With r²SCAN, we obtain for hexagonal Mn6Bi2P in No. 189 (without spin polarization) a mean density of states in a window of roughly ±0.2 eV centred on EF of 2.229 states/eV per atom and an energy relative to the FM-initialized state of 1398 meV per Mn atom.
Calculations on Pb2CoNbO6 in Fm-3m with r²SCAN (remark: doubtful: the cells may be in different spin or electronic states, so their differences needn't come from the stated change) yield a cell parameter a of 7.825 angstrom, a density ρ of 9.180 g/cm^3 and an average nearest-neighbor distance of 2.099 angstrom.